Simulation summary

| compound | system | functional | remark | result |
|---|---|---|---|---|
| H interstitial near the amorphous SiO₂/amorphous InGaZnO₄ interface | a-SiO₂, 1.5 Å from interface 1, 1 O (q = +1) or 1 In + 1 Zn (q = -1) neighbors, EF at a-InGaZnO₄ VBM, chemical potential from the H₂ molecule | HISS | one site in one model; not converged with the cell's size; its depth differs with its charge; not checked against measurements | E_f (q = -1) 5.18 eV |
| PO* on Rh(211) | - | RPBE//rev-vdW-DF2 | the same calculation in rev-vdW-DF2 missed its lab check | formation energy w.r.t. H₂O(g) + PH₃(g) + H₂(g) -1.95 eV |
| interstitial O in amorphous InGaZnO4 (cooled at 270 K/ps) | at a site where it rests at charge 0 as a peroxide ion, with O bonded to Zn at 1.94 Å, Zn at 1.98 Å, and O bonded to Zn at 1.93 Å, In at 2.15 Å, Fermi level at the conduction band minimum, against ½O2 | DFT (r2SCAN) | a learned potential made the glass; not checked against measurements, and a related check on crystals missed; one site in one model | E_f (q = 0) 0.95 eV; E_f (q = -2) -0.21 eV |
| NH₂* on Mo(321) | - | optB88-vdW//rev-vdW-DF2 | the same calculation in rev-vdW-DF2 missed its lab check | E_form using NH₃ gas and H₂ gas as references -1.75 eV |
| CH2C(O)CHCCH adsorbed on Sc/Si-terminated ScSi(010) (axes c < a < b) | - | r2SCAN+rVV10//rev-vdW-DF2 | the same calculation in rev-vdW-DF2 missed its lab check | formation energy w.r.t. CH₄(g) + H₂O(g) + H₂(g) 5.15 eV |
| CF₂C(O)CHC(CF₃)O* on Ru(0001) | - | optB88-vdW//rev-vdW-DF2 | the same calculation in rev-vdW-DF2 missed its lab check | reaction energy of formation from gaseous H₂O, CH₄, HF and H₂ 7.32 eV |
| Al(CH3CH(CH2)CH3)F adsorbed on Al-terminated Al3Ta(110) | - | rev-vdW-DF2 | this method missed its lab check | E_form using solid Al and CH₄, HF and H₂ gases as references 0.04 eV |
| O-site F dopant in amorphous InGaZnO (In/Ga/Zn = 4/2/3) | O site, host d(O–In) = 2.09, 2.19, 2.24, 2.28 Å, EF = E_CBM, μ = ½E(F₂) and ½E(O₂) | HSE06 (relaxed in HSE06) | a learned potential made the glass; not checked against measurements; one site in one model | E_f (q = +1) -1.46 eV; E_f (q = -1) -0.17 eV |